GaAs, interstitial iron atom, charge +2, spin 2, about C3v symmetry, nucleus: As with 4 Ga at 2.51 to 2.52 Å and 1 Fe at 2.61 Å, 2.61 Å from the atom with the most spin | r2SCAN on HSE06 geometries (remark: the isotropic part lacks core polarization; in a test radical the isotropic part was over 25% off the all-electron value) | Fermi contact hyperfine constant of ⁷⁵As 12.7 MHz | ⁷⁵As anisotropic hyperfine constant b (A∥ = a + 2b) -3.64 MHz